Calculated properties

| formula | space group | system | functional | vacuum work function [eV] |
|---|---|---|---|---|
| YPd$_{2}$Sb$_{2}$ (yttrium palladium antimonide) | P4/nmm | (100) slab, 6.7 Å film | PBE | 3.90 |